First-principles data

SnSi4 (Cm, No. 8), Sn_{i}^0 center, 30-atom host supercell, Si-rich regime by vdW-DF-C09 (remark: doubtful: it includes the strain energy of another functional's geometry) → E_f 3.03 eV
In4AlGaAs6 (Cm, No. 8), V_{In}^0 center (site 2 of 2), vs. pure elements, 36 atoms/cell by SevenNet-l3i5 (machine-learned potential) → E_f 1.79 eV
NaLuS2 (sodium lutetium sulfide) (R-3m, No. 166), S_{i}^0 center, vs. pure elements, 28 atoms/cell by MACE-MPA-0 (machine-learned potential) → E_f 1.59 eV
AlCu (R-3m, No. 166), Al_{Cu}^0 center, 32-atom host supercell, Al-rich regime by PBE+D3(BJ) (remark: doubtful: it includes the strain energy of another functional's geometry) → E_f 0.06 eV
MgCd3Zn4O8 (P3m1, No. 156), Mg_{Zn}^0 center (site 2 of 2), vs. pure elements, 32 atoms/cell by GGA-PBEsol → E_f -2.46 eV
Pt2Sn3 (P63/mmc, No. 194), V_{Sn}^0 center (6-fold site), 30-atom host supercell, Pt-rich regime by MACE-MPA-0 (machine-learned potential) → E_f 0.54 eV
Hf2SSeTe2 (P3m1, No. 156), V_{Hf}^0 center (3-fold site), vs. pure elements, 24 atoms/cell by DFT-LDA (remark: doubtful: it includes the strain energy of another functional's geometry) → E_f 4.65 eV
W4SSe7 (Pm), neutral W vacancy (site 2 of 4), 24-atom cell, from the pure elements by r²SCAN+rVV10 → E_f 4.98 eV
Ge3Si5 (Cmm2, No. 35), V_{Ge}^0 center (next to 1 Ge and 3 Si), 32-atom host supercell, Ge-rich regime by optB86b-vdW (remark: doubtful: it includes the strain energy of another functional's geometry) → E_f 2.77 eV
Zr4CN3 (P4/mmm, No. 123), V_{Zr}^0 center (site 3 of 3), +2.4% biaxial (001) strain, 32-atom supercell, elemental reference states by r²SCAN (remark: doubtful) → E_f 4.60 eV
SiGe (Pm), neutral Si-on-Ge antisite (site 8 of 8), 32-atom cell, Si-rich by GGA-PBE (remark: doubtful) → E_f 0.06 eV
rhombohedral antimony (R-3m, No. 166), B_{i}^0 center, vs. pure elements, 32 atoms/cell by vdW-DF-C09 (remark: doubtful: it includes the strain energy of another functional's geometry) → E_f 2.81 eV
ZrTiH4 (C2/m, No. 12), C_{i}^0 center, vs. pure elements, 24 atoms/cell by LAK (remark: doubtful: it includes the strain energy of another functional's geometry) → E_f 1.97 eV
lautite (CuAsS), V_{S}^0 center, vs. pure elements, 24 atoms/cell by revTPSS (remark: doubtful: it includes the strain energy of another functional's geometry) → E_f 1.82 eV
Ga2SeS, V_{Ga}^0 center (next to 1 Ga, 2 S and 1 Se) in a sheet, vs. pure elements, 36 atoms/cell by PBE+D3 (remark: doubtful: it includes the strain energy of another functional's geometry) → E_f 2.71 eV
Ge2Si (P3m1, No. 156), O_{i}^0 center, 36-atom host supercell, Si-rich regime by MACE-MPA-0 (machine-learned potential) (remark: doubtful) → E_f -2.15 eV
Al4P3As (Amm2, No. 38), V_{P}^0 center (site 2 of 2), -1.2% biaxial (001) strain, 32-atom supercell, elemental reference states by MACE-MPA-0 (machine-learned potential) → E_f 3.44 eV
cubic silver(I) oxide, V_{Ag}^0 center, 24-atom host supercell, O-rich regime by RPBE (remark: doubtful: it includes the strain energy of another functional's geometry) → E_f 0.49 eV
W3MoSe5Te3 (P3m1, No. 156), V_{Se}^0 center (site 2 of 5), vs. pure elements, 36 atoms/cell by rev-vdW-DF2 → E_f 3.27 eV
PbGe11 (P3m1), neutral Ge vacancy (site 5 of 11), 48-atom cell, Ge-rich by r²SCAN → E_f 2.43 eV
tetragonal PTO (P4mm, No. 99), V_{O}^0 center (next to 1 Ti), vs. pure elements, 30 atoms/cell by MACE-MPA-0+D3(BJ) (machine-learned potential) → E_f 5.18 eV
Cu6SeS5 (P3m1), neutral S vacancy (site 2 of 5), 36-atom cell, from the pure elements by GGA-PBEsol → E_f 1.77 eV
NaCdP (P63mc), neutral Cd vacancy, 24-atom cell, from the pure elements by r²SCAN → E_f 2.35 eV
SnGeSTe (R3m, No. 160), V_{Te}^0 center, vs. pure elements, 28 atoms/cell by r²SCAN (remark: doubtful: it includes the strain energy of another functional's geometry) → E_f 1.94 eV